Simulation summary

When Tl3La2USe6 [No. 12] is calculated with r²SCAN+rVV10, the b-axis hole mass mh,b is 14 m0, the hole band mass in a direction inclined at 8° to [100] is 15 m0 and the effective hole mass along a direction tilted 8° from the normal to the a–b plane is 34 m0.
We ran DFT-r2SCAN on LaPtIn4 [No. 63] and found that its ⟨q_Bader⟩(La) is 1.44 e, its ⟨q_Bader⟩(Pt) is -1.49 e and its ⟨q_Bader⟩(In) is 0.01 e.
When Y5Cu3 [No. 123] is calculated with DFT-r2SCAN, the resistivity–mean free path product along the worst axis is 36.7 ×10⁻¹⁶ Ω m².
We ran DFT-r2SCAN on AgPdSn2F11 [C2/m] and found that its Sn 5p electron count per atom (filled states) is 0.6, its occupied Sn 5p band centre relative to the VBM is -6.40 eV, its F 2p electron count per atom (filled states) is 5.6 and its occupied F 2p band centre relative to the VBM is -4.69 eV.
We ran DFT-r2SCAN on Fe6CoIr [No. 65] and found that its magnetization M is 2.42 μ_B/atom.
When GdLu(PO4)2 [I-4m2] is calculated with DFT-r2SCAN, the minimum phosphorus–oxygen bond distance d_min is 1.54 Å, the minimum lutetium–oxygen bond distance d_min is 2.30 Å and the minimum gadolinium–oxygen bond distance d_min is 2.32 Å.
When C14H17NO3 [No. 9] is calculated with r²SCAN+rVV10 shifted to the HSE06 gap, the absorption threshold for vertical transitions at α = 1 μm⁻¹ is 3.98 eV, the calculated E_onset − Eg is 0.02 eV, the absorption threshold for vertical transitions at α = 10 μm⁻¹ is 3.98 eV, the linear absorption coefficient (direct transitions, 589 nm) is 0.00 per μm and the maximum theoretical PV efficiency for a 0.5-micrometer-thick absorber (direct absorption only) is 0.0 %.
When RbPH2 [No. 15] is calculated with DFT-HSE06, the calculated smallest direct gap is 2.96 eV and the bandgap calculated with spin–orbit coupling (SOC) is 2.95 eV.
We ran DFT-r2SCAN on MgIr3In2 [No. 123] and found that its minimum magnesium–iridium bond distance d_min is 2.72 Å and its minimum iridium–indium bond distance d_min is 2.75 Å.
We ran DFT-r2SCAN on La2AuAl3 [No. 194] and found that its formation energy per atom is -0.64 eV per atom.
We ran DFT-r2SCAN on K4PaPu3O12 [No. 139] and found that its m*_DOS (electrons) is 3.1 m0, its effective density of states in the conduction band at 300 K is 1.4e+20 cm⁻³, its gap to the next-higher conduction band in the same spin channel is 0.00 eV, its exchange splitting between the conduction band minima of the two spin channels is 0.66 eV, its hole effective mass mh* is 49 m0 and its density-of-states mass md* for holes is 22 m0.
We ran DFT-r2SCAN on MgBe2P2 [P-3m1] and found that its single-crystal elastic constant C11 is 208 GPa, its single-crystal elastic constant C12 is 43.8 GPa, its single-crystal elastic constant C13 is 37.5 GPa, its single-crystal elastic constant C33 is 191 GPa, its single-crystal elastic constant C44 is 45.2 GPa and its single-crystal elastic constant C14 is 3.1 GPa.